Calculated properties

Compound  Space group  Case  Theory  Remark  Formation energy [eV]
MgZrPd  P31m  neutral B interstitial, 27-atom cell, from the pure elements  HSE06 hybrid DFT  doubtful: it includes the strain energy of another functional's geometry  -0.13